Calculated properties

* hydroxyl-terminated hexagonal La2O3(0001) with a surface OH density of 10.0 nm⁻², O atom (in AlClHO; bonded to H and Al; accepting an H bond from O) of the adsorbed product of the step O-AlMeCl* + H2O → O-AlCl(OH)* + CH4 (earlier: AlMe2Cl monomer binds at O-H and loses Me as CH4), adsorbate coverage of 0.83 per nm²: r2SCAN ΔSCF on r2SCAN+rVV10 geometries (remark: not checked against measurements; one of several forms of this termination; the surface is metastable, as it has a lower form; the product may have lower forms; a little less sure, as it converged slowly) oxygen 1s core-electron binding energy shift (ΔCEBE) from O bonded to 2 H in gaseous H2O -4.29 eV, electronic relaxation part of the oxygen 1s XPS shift, referenced to O attached to 2 H in H2O vapour -2.33 eV
* amorphous In-Ga-Zn-O (In:Ga:Zn = 1:1:4), O atom (of those within 4 Å) whose 1s level changes most at an O vacancy holding one H (charge -1; with two electrons trapped on metals): HSE06 ΔSCF on r2SCAN geometries (remark: not checked against measurements; a learned potential made the glass; without the cell's charged background, about 0.2 eV higher per unit of positive charge; most sites may ionize in a larger cell; some sites include a lasting rearrangement of the glass; most sites are probably less stable than at charge +1) site-averaged O 1s CLS (22 sites, site BE minus mean O BE in the defect-free film) -0.42 eV, O 1s binding energy minus its mean over O atoms in the defect-free film, lowest of 22 sites -1.47 eV, ΔBE(O 1s) relative to the O mean in the defect-free film (max of 22 sites) 0.68 eV, O 1s BE shift vs. the defect-free film's O mean (average of the 3 sites with 1 In, 1 Ga, and 2 Zn nearest neighbors) -0.09 eV, relative O 1s binding energy (O mean in the defect-free film set to zero), mean across the 4 sites with 1 In + 3 Zn coordination -1.04 eV
* hydroxyl-covered monoclinic HfO2(001) with a bridging OH density of 7.6 × 10¹⁴ cm⁻², O atom (bonded to C) of intact adsorbed CO, adsorbate coverage of 0.95 per nm²: PBEsol ΔSCF on r2SCAN+rVV10 geometries (remark: not checked against measurements; less sure, as electrons probably drifted into a level that the hole pulls down) chemical shift ΔEb of the oxygen 1s binding energy relative to oxygen bonded to carbon in CO vapour -2.44 eV
* bare β-Ga2O3 (010) surface, O atom (in ClMoO2; bonded to Mo, and to Ga of the surface) of reacted MoO2Cl2 (split into ClMoO2 (on Ga and O) and Cl (on Ga)), adsorbate coverage of 0.73 per nm²: PBEsol ΔSCF on r2SCAN+rVV10 geometries (remark: not checked against measurements; the surface is metastable, as it has a lower form; other products may be lower) chemical shift ΔEb of the oxygen 1s binding energy relative to oxygen bonded to molybdenum in MoO2Cl2 vapour -1.41 eV
* amorphous Al2O3 film on amorphous InGaZnO4, O atom (bonded to 1 Al at 1.76 Å and 2 In at 2.00 to 2.15 Å; 4.5 Å from the defect's centre; 2.0 Å into the amorphous InGaZnO4 from the interface) at an O vacancy with added 2 Cl (charge +2; 1.2 Å into the amorphous InGaZnO4 from the interface) in a stack: HSE06 ΔSCF (remark: atoms' shifts narrowly missed their lab check; one small model of the interface; includes a wider rearrangement of the stack) O 1s core-level shift relative to the same atom in the defect-free structure 0.85 eV
* amorphous In-Ga-Zn-O (In:Ga:Zn = 2:1:2), O atom (of a hydroxyl; neighbours Zn at 2.03 Å (which has 4 O), In at 2.08 Å (5 O); H at 0.973 Å; 0.97 Å from the defect) at an O vacancy holding two H (charge +2; as one H on metal and a hydroxyl; the missing O was bonded to 2 In and 1 Zn; nearest metals In at 1.8 Å, Zn at 2.5 Å, Zn at 2.7 Å, In at 2.8 Å and Zn at 3.2 Å): r2SCAN ΔSCF (remark: a learned potential made the glass; the structure isn't a minimum in HSE06; includes a lasting rearrangement of the glass; without the cell's charged background, about 0.2 eV higher per unit of positive charge) O 1s binding energy relative to the average for oxygen in the defect-free film 1.43 eV
* adsorbate-free (100) surface of Si0.5Ge0.5 with p(2×2)-ordered tilted dimers, O atom (bonded to 2 Si of the surface) of reacted RuO4 (split into ORu (on Ge and Si), 2 × O (on Ge and Si) and O (on Si)), adsorbate coverage of 0.82 per nm²: r2SCAN ΔSCF on r2SCAN+rVV10 geometries (remark: not checked against measurements; one random arrangement of the alloy; other products may be lower) chemical shift ΔEb of the oxygen 1s binding energy relative to oxygen bonded to ruthenium in RuO4 vapour -2.85 eV, O 1s CLS in the initial-state approximation, relative to O bonded to Ru in isolated RuO4 molecules -1.31 eV, final-state contribution to the O 1s core-level shift relative to O bonded to Ru in gas-phase RuO4 -1.54 eV
* amorphous In-Ga-Zn-O (In:Ga:Zn = 10:1:1), O atom (neighbours Ga at 1.92 Å (which has 3 O), In at 2.10 Å (6 O), In at 2.12 Å (6 O); 3.14 Å from the defect) at an O vacancy with one H 3.3 Å away (charge -1; as H on metal; the missing O was bonded to 2 Ga and 1 Zn; the metals nearest to the vacant site are Ga at 1.6 Å, In at 2.0 Å, Ga at 2.2 Å, Zn at 3.3 Å and In at 3.7 Å): HSE06 ΔSCF on r2SCAN geometries (remark: not checked against measurements; a learned potential made the glass; it may ionize in a larger cell; metals trap two of the electrons, and in HSE06 such forms are almost never as stable as charge +1; includes a lasting rearrangement of the glass; without the cell's charged background, about 0.2 eV higher per unit of positive charge) O 1s binding energy relative to the average for oxygen in the defect-free film -0.42 eV
* amorphous In-Ga-Zn-O (In:Ga:Zn = 2:1:3), O atom (neighbours Zn at 2.00 Å (which has 4 O), In at 2.07 Å (4 O), Zn at 2.13 Å (4 O), In at 2.20 Å (4 O); 3.01 Å from the defect) at an O vacancy holding two H (charge 0; as two H on metals; the missing O was bonded to 4 In; nearest metals In at 2.2 Å, In at 2.3 Å, In at 2.4 Å, In at 2.8 Å and Zn at 3.0 Å): r2SCAN ΔSCF (remark: not checked against measurements; a learned potential made the glass) O 1s binding energy relative to the average for oxygen in the defect-free film 0.05 eV
* amorphous Al2O3 film on amorphous InGaZn4O7, O atom (bonded to 1 S at 1.59 Å and 2 Al at 1.83 to 2.13 Å; bonded to the added S; 1.7 Å into the amorphous Al2O3 from the interface) at an O vacancy with added S (charge +6; 0.9 Å into the amorphous Al2O3 from the interface) in a stack: PBEsol ΔSCF on HSE06 geometries (remark: atoms' shifts narrowly missed their lab check; one small model of the interface; includes a wider rearrangement of the stack; an unsure alignment; atoms move off their sites; the passivant doesn't stay bonded at the defect) ΔBE(O 1s) vs. the interior mean of defect-free amorphous Al2O3 2.80 eV, O 1s core-level shift in the initial-state approximation, relative to the average for atoms inside the amorphous Al2O3 in the absence of the defect 3.14 eV, screening contribution to the O 1s binding-energy shift with respect to the average inside the a-Al2O3 without the defect -0.34 eV
* α-cristobalite SiO2(101) with 4.9 single silanols per nm², O atom (in CHNiO2; bonded to C and Ni; one of 2 alike) of the adsorbed product of the step O-Ni(C5H5)* + HCOOH → O-Ni(O2CH)* + CpH (earlier: NiCp2 binds at O-H and loses Cp as CpH), coverage 0.61 per nm²: HSE06 ΔSCF on r2SCAN+rVV10 geometries (remark: not checked against measurements; the product may have lower forms) chemical shift ΔEb of the oxygen 1s binding energy relative to oxygen bonded to carbon in HCOOH vapour -0.78 eV
* amorphous In-Ga-Zn-O (In:Ga:Zn = 1:1:2), O atom (neighbours Ga at 1.87 Å (which has 3 O), Zn at 1.90 Å (4 O), In at 2.06 Å (6 O); 2.95 Å from the defect) at an O vacancy with one H 2.1 Å away (charge -1; as H on metal; the missing O was bonded to 1 Ga and 3 Zn; the metals nearest to the vacant site are Ga at 1.5 Å, Zn at 1.7 Å, Zn at 1.8 Å, Zn at 2.0 Å and Zn at 3.3 Å): r2SCAN ΔSCF (remark: not checked against measurements; a learned potential made the glass; it may ionize in a larger cell; metals trap two of the electrons, and in HSE06 such forms are almost never as stable as charge +1; without the cell's charged background, about 0.2 eV higher per unit of positive charge) O 1s binding energy relative to the average for oxygen in the defect-free film -0.75 eV
* a-In-Ga-O (cation ratio In:Ga = 1:1), O atom (neighbours Ga at 1.90 Å (which has 3 O), In at 2.10 Å (6 O), In at 2.17 Å (6 O); 2.13 Å from the defect) at an O vacancy (charge 0; the missing O was bonded to 1 In and 2 Ga; nearest metals Ga at 1.5 Å, Ga at 1.7 Å, In at 2.3 Å, In at 3.5 Å and In at 3.6 Å): LAK ΔSCF on r2SCAN geometries (remark: not checked against measurements; a learned potential made the glass) O 1s binding energy relative to the average for oxygen in the defect-free film -0.80 eV
* amorphous In-Zn oxide (In:Zn = 1:2), O atom (neighbours Zn at 1.95 Å (which has 4 O), Zn at 1.98 Å (4 O), In at 2.04 Å (5 O), Zn at 2.06 Å (4 O); 3.08 Å from the defect) at an O vacancy with one H 3.9 Å away (charge -1; as H on metal; the missing O was bonded to 1 In and 3 Zn; the metals nearest to the vacant site are In at 1.7 Å, Zn at 1.8 Å, In at 2.4 Å, In at 2.5 Å and Zn at 3.2 Å): HSE06 ΔSCF on r2SCAN geometries (remark: not checked against measurements; a learned potential made the glass; it may ionize in a larger cell; metals trap two of the electrons, and in HSE06 such forms are almost never as stable as charge +1; includes a lasting rearrangement of the glass; without the cell's charged background, about 0.2 eV higher per unit of positive charge) O 1s binding energy relative to the average for oxygen in the defect-free film -0.12 eV
* amorphous Ga-Zn oxide (Ga:Zn = 1:2), O atom (neighbours Ga at 1.81 Å (which has 4 O), Zn at 1.94 Å (4 O), Zn at 2.02 Å (4 O), Zn at 2.21 Å (4 O)), defect-free, quenched sample 4: r2SCAN ΔSCF (remark: not checked against measurements; a learned potential made the glass) O 1s binding energy relative to the average for oxygen in the defect-free film 0.12 eV